Calculated properties

With HSE06, we obtain for Si8P7N (space group Cm, No. 8) a mean distance from N to its 3 nearest neighbours of 1.805 Å and a mean distance from P to its 3 nearest neighbours of 2.233 Å.
Calculations on Sb2Ge2O7 (space group C2/m) with PBEsol yield an energy of formation of -1.52 eV per atom.
Calculations on a (100)-oriented ordered PtGe0.5Sn0.5 surface (space group Pmmn, No. 59) (11.9 Å thick film) with HSE06 (remark: doubtful: it includes the strain energy of another functional's geometry) yield a surface energy of 1.10 J/m².
Calculations on palladium replacing rhodium in IrRhNi2 (space group I-4m2, No. 119) (1/9 substitution) with r²SCAN yield a lattice constant a of 3.625 Å, a lattice constant c of 7.474 Å, a mean distance from the doped site to its 12 nearest neighbours of 2.606 Å and a change in volume per atom of 0.270 %.
Calculations on magnesium replacing bismuth (5-fold site) in SrPd2Bi2 (space group P-1, No. 2) (1/12 substitution) with PBEsol yield a substitution energy of 0.52 eV.
With r2SCAN+rVV10, we obtain for arsenic replacing silicon in Ta3Si2 (space group P4/mbm, No. 127) (1/12 substitution) a density of states within about 0.4 eV of the Fermi level of 0.503 states/eV per atom.
Calculations on the (010) surface of Ta2Co3Cu3 (space group Cm) (9.0 Å film) with HISS yield a work function of 4.51 eV.
Calculations on a (10-10)-oriented WCo4Al surface (space group P-3m1, No. 164) (4.0 Å thick film) with r2SCAN+rVV10 yield a surface energy of 2.74 J/m².
With PBEsol, we obtain for a neutral missing antimony atom (site 1 of 3) in Ca2MgPd3Sb4 (space group P-4m2, No. 115) (pure-element reservoirs, 30-atom supercell) a defect formation energy of 0.90 eV.
With PBEsol, we obtain for Ba4Cu3Zn (space group Pmm2, No. 25) a volume of 32.2 Å³ per atom.
Calculations on IrIn2BiO8 (space group Cmmm, No. 65) with MACE-MPA-0 (machine-learned potential) (remark: not the ground state) yield an energy of formation of -1.28 eV per atom.
Calculations on a (110)-cut slab of SrCaMgP2 (thickness t ≈ 8 Å (ordered-cell indices)) with PBEsol yield an ionization potential of 3.09 eV.
With r²SCAN, we obtain for TiCoSi (space group C2/m, No. 12) a computed band gap of 0.00 eV.
Calculations on the (110) surface of AgCu6 (space group Immm) (8.4 Å film) with SG4 yield a work function of 4.66 eV.
Calculations on silicon replacing carbon in K2NaAg3C6N6 (space group P-31m, No. 162) (1/12 substitution) with r2SCAN+rVV10 (remark: doubtful: the cell isn't fully relaxed) yield a substitution energy of 1.60 eV.
With r²SCAN, we obtain for CaPd2GeSi (space group I4mm) a lattice constant a of 4.235 Å and a lattice constant c of 10.04 Å.
With LDA, we obtain for a (100)-cut slab of CuZn2Al (thickness t ≈ 9 Å (ordered-cell indices)) a work function of 4.63 eV.
With MS1, we obtain for a 2D slab of MoSSe (space group R3m, No. 160) (4 layers thick) (remark: doubtful) a mean electron mass of 0.69 electron masses.
With HSEsol, we obtain for carbon replacing nitrogen (site 8 of 8) in Ta2W5MoN8 (space group P1, No. 1) (1/16 substitution) (remark: doubtful: the cell isn't fully relaxed) a density of states within about 0.4 eV of the Fermi level of 0.265 states/eV per atom.
Calculations on a (111)-oriented Cr2Pt6B surface (space group Fm-3m, No. 225) (13.8 Å thick film) with r²SCAN yield a net moment of 0.79 μB per atom.
With HSEsol, we obtain for SnGeCSi5 (space group P222, No. 16) a computed band gap of 0.00 eV.
Calculations on In2Ga2B4As5P3 (space group P1, No. 1) with MACE-MPA-0+D3(BJ) (machine-learned potential) yield a shear modulus (Hill average) of 33.45 GPa, a Young's modulus (Hill average) of 88.42 GPa, a highest zone-centre vibration of the computed cell of 477.3 cm⁻¹, an energy of mixing from InGaB2As4 and InGaB2P4 in the Cm structure of -1.551 meV/atom, a Poisson's ratio (Hill average) of 0.322 and a Vickers hardness (empirical estimate) of 5.052 GPa.
With SCAN, we obtain for hafnium replacing lead in pyrite-type lead dioxide (1/8 substitution) a substitution energy of -8.22 eV.
Calculations on the (110) surface of Ta2VFe (space group P4/mmm) (6.5 Å film) with PET-OMat-S (machine-learned potential) yield a surface energy of 2.39 J/m².
Calculations on a neutral missing arsenic atom in LiMnAs (space group P4/nmm, No. 129) (24-atom supercell) with LDA yield a density of states within about 0.4 eV of the Fermi level of 0.395 states/eV per atom and a largest spin moment on one atom of 3.333 μB.
With HSE12, we obtain for titanium replacing hafnium in HfNiCuIn (space group F-43m, No. 216) (1/8 substitution) a density of states within about 0.4 eV of the Fermi level of 0.235 states/eV per atom.
With PBEsol, we obtain for a (100)-oriented Ba2CrO3F surface (space group P4/nmm, No. 129) (7.9 Å thick film) a computed band gap of 0.20 eV.
Calculations on Be13AsTe12 (space group P-1, No. 2) (intermediate pair configuration) with PET-OMat-S+D3(BJ) (machine-learned potential) yield an interaction energy of the pair (negative for attraction) of 0.351 eV.
Calculations on SrCaMo2O8 (space group I-4, No. 82) with r²SCAN (remark: doubtful) yield a hole mass (harmonic mean over directions) of 2.340 m_e.
Calculations on Bi4TeSe3S2 (space group Cm, No. 8) with Hartree-Fock yield a computed band gap of 5.42 eV.
With r2SCAN+rVV10, we obtain for lithium replacing ruthenium in Ru2Al3 (space group I4/mmm, No. 139) (x_Li = 25%) a density of states within about 0.4 eV of the Fermi level of 0.326 states/eV per atom.
Calculations on a (0001)-oriented AgAl surface (space group P63/m, No. 176) (9.4 Å thick film) with HSE06 yield a work function of 4.20 eV.